transition-state theory on r2SCAN+rVV10 predicts that the reaction [C4H12NSi]* + Ru(chd)(CO)3 → [C4H12NSi]Ru(chd)(CO)2* + CO (Ru(chd)(CO)3 = tricarbonyl(1,3-cyclohexadiene)ruthenium) at a full inhibitor layer of bis(dimethylamino)dimethylsilane (bound by SiMe2(NMe2)2 + H* → SiC4H12N* + C2H7N; 2.1 per nm²), less one molecule per cell, on amorphous SiO2 with 4.1 OH per nm² (1.45 nm² cell, gas at 10 Pa) (remark: not checked against measurements; an unconfirmed saddle; one patch of a glass that a learned potential made; the reference layer relaxed to a lower form; the slab has a lower form; with estimated vibrations) has a log10 of the prefactor of the reaction from the adsorbed state in s⁻¹ (250 °C) of 14.5 and a log10 of the rate constant of the reaction from the adsorbed state in s⁻¹ (250 °C) of -4.9.